Q: What does r2SCAN+rVV10 give for the reaction B-N + H2O → B-OH + H-N of one molecule with one B-N bond in amorphous SiBCN containing 8 atomic percent hydrogen (modeled as Si28B24N54C8H10) (product structure, from one representative bond of length 1.43 Å between the attacked B (bound to 3 N) and the departing N (bound to 3 B, at 111° and 123° to the bond)) (remark: the glass is a bond-switching model; the attacked bond doesn't fully break)?
A: The B···N separation of the attacked centre and the leaving atom is 1.62 angstrom, the B···O separation of the attacked centre and the guest molecule's O is 1.43 angstrom, the distance between the attacking molecule's oxygen and the transferring hydrogen is 3.23 angstrom and the distance of the transferred hydrogen atom from the leaving nitrogen atom is 1.03 angstrom.